elementary step HCOOH* → HCOO* + H* on O-covered Mo(110) with 6.2 preadsorbed O atoms per nm², 1.12 nm² cell by r2SCAN+rVV10//rev-vdW-DF2 (remark: the same calculation in rev-vdW-DF2 missed its lab check on clean surfaces' barriers; the barrier may be too high, as the path starts above the reactants' lowest state; any barrier to entering the layer is left out) -> transition-state energy relative to the gas-phase reactant -0.84 eV
pristine Ir(111), Ru atom (in C10H8Ru; bonded to 10 C, and to 2 Ir of the surface) of reacted RuCp2 (split into C10H8Ru (on Ir) and 2 × H (on Ir)), coverage 0.98 per nm² by RPBE ΔSCF on r2SCAN+rVV10 geometries (remark: its lab check passed, but had no case like this; its calibration, in a metal, may not carry over; other products may be lower; less sure for a transition metal in a compound) -> Ru 3d5/2 binding energy (referenced to the Fermi level, calibrated to one measured line) 280.68 eV